Calculated properties

Task: estimate the r²SCAN result for tungsten on the indium site in InAl<sub>7</sub>N<sub>8</sub> [Cm] (an ordered alloy).
Answer: distance from the W atom to its nearest neighbour, N (charge +3) 1.87 Å, displacement of the W atom from the lattice site (charge +3) 0.05 Å, distance from the W atom to its nearest neighbour, N (charge +2) 1.91 Å, displacement of the W atom from the lattice site (charge +2) 0.07 Å, distance from the W atom to its nearest neighbour, N (charge +1) 1.98 Å and displacement of the W atom from the lattice site (charge +1) 0.14 Å

Task: estimate the DD-RSH-CAM result for Cu on Hf's site in HfZrO4 [P21] (an ordered alloy) (remark: a further charge may be stable; this method missed its lab check).
Answer: lowest stable charge -3 e

Task: estimate the HSE06 ΔSCF on r2SCAN+rVV10 geometries result for a C atom (bonded to 3 H and C; one of 4 alike) of intact adsorbed SiH2(NEt2)2 on bare α-Al2O3(0001) (coverage 0.73 per nm²) (remark: its lab check passed, but had no case like this; partly dissociated, with a bond stretched by over 18%).
Answer: core-level C 1s binding energy (from the vacuum level of the adsorbate-free surface, calibrated to one measured line) 289.72 eV

Q: What does scalar-relativistic MP2 give for an isolated pair of neutral As and Zr atoms (lowest electronic state found, relative to the separate atoms) (remark: not checked against measurements)?
A: The interaction energy (1.5 Å apart) is 18.01 eV, the interaction energy (1.6 Å apart) is 10.55 eV, the interaction energy (1.8 Å apart) is 1.489 eV, the interaction energy (2 Å apart) is -2.186 eV and the interaction energy (2.2 Å apart) is -2.877 eV.